First-principles data

Crystal & Case & Theory & Remark & Free-surface segregation energy from a substitutional site in bulk Cu (negative if bound) (solute at its most stable site on either fracture surface) [eV] \\
\hline
fcc Cu Σ3(111)[1-10] symmetrical tilt grain boundary with Co solute & solute coverage of one atom per 0.66 nm² & r2SCAN & not checked against measurements & 0.01 \\